First-principles data

amorphous SiO2 with 4.1 OH per nm², MoCl5 adsorbed on a full inhibitor layer of trimethoxy(phenyl)silane (bound by SiPh(OMe)3 + H* → SiC8H11O2* + CH4O; 2.1 per nm²), less one molecule per cell,, 1.45 nm² cell, gas at 10 Pa by transition-state theory on r2SCAN+rVV10 (remark: not checked against measurements; one patch of a glass that a learned potential made; the reference layer relaxed to a lower form; the slab has a lower form; with estimated vibrations) => log10 of the equilibrium fractional coverage by the intact molecule, ignoring reactions (400 °C) -4.8
amorphous Si₃N₄ surface with 4.3 NH₂ nm⁻² and 4.3 NH nm⁻², tricarbonyl(trimethylenemethane)ruthenium adsorbed on a full inhibitor layer of hexafluoroacetylacetone (enol) (bound by Hhfac + NH2* → C5HO2F6* + NH3; 1.7 per nm²), 1.16 nm² supercell, gas pressure 10 Pa by transition-state theory on r2SCAN+rVV10 (remark: not checked against measurements; one patch of a glass that a learned potential made; the slab has a lower form; with estimated vibrations) => log10 of the equilibrium fractional coverage by the intact molecule, ignoring reactions (250 °C) -9.1
clean (0001) facet of Ru, triethylaluminium adsorbed on a full inhibitor layer of aniline (bound by aniline → C6H6N* + ½ H2; 1.9 per nm²), less one molecule per cell,, 1.57 nm² supercell, gas pressure 10 Pa by transition-state theory on optB88-vdW//r2SCAN+rVV10 (remark: not checked against measurements; with estimated vibrations) => log10 of the equilibrium fractional coverage by the intact molecule, ignoring reactions (250 °C) 0.0
Si(100) (2×1) reconstructed surface with every dimer atom capped by one H, HfCl4 adsorbed, 1.18 nm² supercell, gas pressure 10 Pa by transition-state theory on optB88-vdW//r2SCAN+rVV10 (remark: not checked against measurements) => log10 of the equilibrium fractional coverage by the intact molecule, ignoring reactions (250 °C) -7.6
non-crystalline HfO₂ with 6.7 surface OH groups per square nanometer, PCl3 adsorbed, 1.19 nm² supercell, gas pressure 10 Pa by transition-state theory on ωB97M-V//r2SCAN+rVV10 (remark: not checked against measurements; one patch of a glass that a learned potential made) => log10 of the equilibrium fractional coverage by the intact molecule, ignoring reactions (250 °C) -4.7
clean (110) facet of W, MoCl5 adsorbed on a full inhibitor layer of 1-hexene (bound by BuCHCH2 → C6H11* + ½ H2; 3.4 per nm²), 1.48 nm² supercell, gas pressure 10 Pa by transition-state theory on optB88-vdW//r2SCAN+rVV10 (remark: not checked against measurements; it binds more strongly between the inhibitors; the adsorbed precursor is ionized, so this holds only at about one per cell; with estimated vibrations) => log10 of the equilibrium fractional coverage by the intact molecule, ignoring reactions (400 °C) 0.0
non-crystalline Al₂O₃ with 7.2 surface OH groups per square nanometer, bis(cyclopentadienyl)dihydridomolybdenum adsorbed on a full inhibitor layer of bis(dimethylamino)dimethylsilane (bound by SiMe2(NMe2)2 + H* → SiC4H12N* + C2H7N; 1.8 per nm²), 1.11 nm² supercell, gas pressure 10 Pa by transition-state theory on ωB97M-V//r2SCAN+rVV10 (remark: not checked against measurements; one patch of a glass that a learned potential made; the slab has a lower form; with estimated vibrations) => log10 of the equilibrium fractional coverage by the intact molecule, ignoring reactions (250 °C) -7.3
bare Cu(111), tetrakis(dimethylamido)titanium adsorbed, 0.88 nm² cell, gas at 10 Pa by transition-state theory on optB88-vdW//r2SCAN+rVV10 (remark: not checked against measurements; crowded by its periodic images) => log10 of the equilibrium fractional coverage by the intact molecule, ignoring reactions (250 °C) -6.8